Computed values

DFT (r2SCAN) predicts that Zn3Ga2Te6 (C2, monoclinic) has a mean atomic volume of 30.0 Å^3/atom.
G0W0 from r2SCAN (with r2SCAN's spin-orbit coupling added) gives ZrGe2O6 (P4_2/mnm, tetragonal) a calculated smallest direct gap from G0W0 with spin-orbit coupling of 5.02 eV and a calculated ΔEg (direct minus fundamental, SOC-corrected G0W0) of 0.00 eV.
diffusion Monte Carlo on cohesion (with LDA's fixed nodes) gives yttrium chloride (C2/m, monoclinic) a diffusion Monte Carlo cohesive energy of 4.75 eV atom⁻¹. Measurements on it find a cohesive energy of 4.64 eV per atom (heats of formation).
DFT (r2SCAN) predicts that 6H-perovskite Ba3MgSb2O9 has a K0 of 111 GPa.
PBEsol+DMFT at 600 K with a fixed double counting gives YCoNi (Imma, orthorhombic) a magnetic-ion share of the DMFT DOS at the gap edge where that share is smaller (0 if gapless or if a wide band sets the gap) of 0.00 % and an average long-lived magnetic moment of the Co atoms from DMFT of 0.48 μ_B.
r2SCAN+U gives Ba2LuInO5 (Ima2, orthorhombic) (no spin) a calculated energy gap of 1.84 eV.
DFT (r2SCAN) gives the (001) surface of CuAsSe (Pbcn) a work function Φ of 5.15 eV.
AFQMC on cohesion (against r2SCAN) gives calcium nitride hydride (R-3m, rhombohedral) an auxiliary-field quantum Monte Carlo correction to the cohesive energy of -0.20 eV atom⁻¹.
DFT (r2SCAN) predicts that sodium trititanate (P2_1/m, monoclinic) has a net magnetization of 0.00 Bohr magnetons per atom.
r2SCAN+U gives MgCdFe4O8 (F-43m, cubic) a mean atomic volume of 11.4 Å^3/atom.
DFT (r2SCAN) gives Y2TiWO8 (C2, monoclinic) a volumetric mass density of 6.22 g/cm^3, a signed distance to the hull of all other phases (positive above) of -12 meV per atom and an energy of cohesion of 6.97 eV atom⁻¹.
DFT (r2SCAN) predicts that ZrTiCo (Imma, orthorhombic) has a modulus of rigidity of 69 GPa and a Young's modulus E of 175 GPa.
DFT (r2SCAN) gives MnAu (P4/mmm, tetragonal) a K0 of 122 GPa.
DFT (r2SCAN) gives K3AlSb2 (Ibam, orthorhombic) a mean atomic volume of 37.8 Å^3/atom.
r2SCAN+rVV10 predicts that AgZn3GaS5 (P1, triclinic) has a formation energy from the elements of -0.82 eV atom⁻¹.
DFT (r2SCAN) predicts that Ca2OsH6 (Fm-3m, cubic) has a net magnetization of 0.00 Bohr magnetons per atom.
hybrid DFT (HSE06) predicts that RbNaCdO2 (C2/m, monoclinic) has a calculated energy gap of 2.55 eV.
DFT (r2SCAN) predicts that a (11-20) slab of UMg3Ni8 (R3m, rhombohedral) has a work function Φ of 3.97 eV.
DFT (r2SCAN) gives SrTcO3 (Pnma) a net magnetization of 0.00 Bohr magnetons per atom.
r2SCAN+rVV10 gives sulvanite Cu3VS4 a modulus of rigidity of 29 GPa and a Young's modulus E of 72 GPa.
DFT (r2SCAN) predicts that a (210) slab of B2 ScAl has a work function Φ of 3.68 eV.
G0W0 from r2SCAN gives La3AlO6 (Cmc21) a calculated smallest vertical QP gap minus fundamental QP gap (G₀W₀ without e–h interaction) of 0.15 eV.
DFT (r2SCAN) gives CaPt2Si (P6_222, hexagonal) a mean atomic volume of 19.3 Å^3/atom.
PBEsol+DMFT at 600 K with a fixed double counting, paramagnetic gives Mn2FeSi (F-43m) a paramagnetic DMFT band gap of 0.0 eV, a largest instantaneous local magnetic moment along one axis from DMFT of 2.90 μ_B and a local magnetic moment at long times in dynamical mean-field theory of 2.51 μ_B.
PBEsol+DMFT at 600 K with a fixed double counting predicts that Gd2CoSn4 (Amm2, orthorhombic) (double counting: fixed, bands: pbesol, kelvin: 600) has a magnetic-ion share of the DMFT DOS at the gap edge where that share is smaller (0 if gapless or if a wide band sets the gap) of 0.00 %.
DFT (r2SCAN) predicts that a (170) slab of Hf2Zn3 (Cmcm, orthorhombic) has a γ_surf of 1.70 J/m^2.
hybrid DFT (HSE06) predicts that Ba3In(BO3)3 (R-3, rhombohedral) has a calculated minimum direct band gap of 5.62 eV and a calculated Eg (with SOC) of 5.46 eV.
DFT (r2SCAN) gives FeNi4 (I4/m, tetragonal) a K0 of 210 GPa.
DFT (r2SCAN) gives the (11-21) surface of LaMg2Bi2 (P-3m1) a work function Φ of 3.54 eV.
DFT (r2SCAN) predicts that La2Ir2Cd (C2/c, monoclinic) has a volumetric mass density of 10.85 g/cm^3, a signed distance to the hull of all other phases (positive above) of 5 meV per atom, an energy of cohesion of 5.31 eV atom⁻¹ and a DOS(EF) of 0.36 per eV per atom.
DFT (r2SCAN) gives TbPO4 (P21/c) a volumetric mass density of 6.16 g/cm^3 and a signed distance to the hull of all other phases (positive above) of 29 meV per atom.
DFT (r2SCAN) gives a (211) slab of B27 titanium monosilicide a work function Φ of 4.07 eV.